DFT results

| Crystal | Symmetry | Theory | Result |
|---|---|---|---|
| CsRb2UO4 | C2/m | r2SCAN+U | magnitude of the spin contribution to the uranium magnetic moment in the presence of SOC 0.78 Bohr magnetons |
| UVI6 | C2/m | r2SCAN+U+rVV10 | magnitude of the spin contribution to the uranium magnetic moment in the presence of SOC 1.99 Bohr magnetons; magnitude of the spin contribution to the vanadium magnetic moment in the presence of SOC 2.64 Bohr magnetons |
| GdGeSbO6 | P312 | r²SCAN | magnitude of the spin contribution to the gadolinium magnetic moment in the presence of SOC 6.85 Bohr magnetons; total spin moment M_spin with spin–orbit coupling (SOC) 6.97 μB per formula unit |
| Rb2PbRh3F12 | R-3m | r²SCAN | magnitude of the spin contribution to the rhodium magnetic moment in the presence of SOC 0.25 Bohr magnetons; total spin moment M_spin with spin–orbit coupling (SOC) 1.01 μB per formula unit |
| SrInUBr6 | P-31c | r2SCAN+U | magnitude of the spin contribution to the uranium magnetic moment in the presence of SOC 2.68 Bohr magnetons; total spin moment M_spin with spin–orbit coupling (SOC) 2.90 μB per formula unit |
| SrPuO2I | P21/m | r2SCAN+rVV10 | magnitude of the spin contribution to the plutonium magnetic moment in the presence of SOC 3.94 Bohr magnetons |
| MnInWO6 | P42nm | r2SCAN+U | magnitude of the spin contribution to the manganese magnetic moment in the presence of SOC 3.40 Bohr magnetons; total spin moment M_spin with spin–orbit coupling (SOC) 4.00 μB per formula unit |
| Ba2YPuO6 | C2/m | r²SCAN | magnitude of the spin contribution to the plutonium magnetic moment in the presence of SOC 2.55 Bohr magnetons |
| Mn2TiSnO6 | R3 | r2SCAN+U | magnitude of the spin contribution to the manganese magnetic moment in the presence of SOC 4.17 Bohr magnetons |
| PbNiOsO6 | P312 | r2SCAN+U | magnitude of the spin contribution to the nickel magnetic moment in the presence of SOC 1.62 Bohr magnetons; total spin moment M_spin with spin–orbit coupling (SOC) 1.99 μB per formula unit |
| VPdAu | C2/c | r²SCAN | magnitude of the spin contribution to the vanadium magnetic moment in the presence of SOC 2.04 Bohr magnetons |
| CsEuI3 | P4/mbm | r2SCAN+rVV10 | magnitude of the spin contribution to the europium magnetic moment in the presence of SOC 6.90 Bohr magnetons |
| Tl2GaTiCl6 | P-1 | r2SCAN+U+rVV10 | magnitude of the spin contribution to the titanium magnetic moment in the presence of SOC 0.83 Bohr magnetons; total spin moment M_spin with spin–orbit coupling (SOC) 1.00 μB per formula unit |
| GdCuPb | P63mc | r²SCAN | magnitude of the spin contribution to the gadolinium magnetic moment in the presence of SOC 7.09 Bohr magnetons |
| NpCuAsH | P4/nmm | r²SCAN | magnitude of the spin contribution to the neptunium magnetic moment in the presence of SOC 3.12 Bohr magnetons |
| TlCuUS3 | Cmcm | r²SCAN | magnitude of the spin contribution to the uranium magnetic moment in the presence of SOC 1.81 Bohr magnetons; total spin moment M_spin with spin–orbit coupling (SOC) 1.89 μB per formula unit |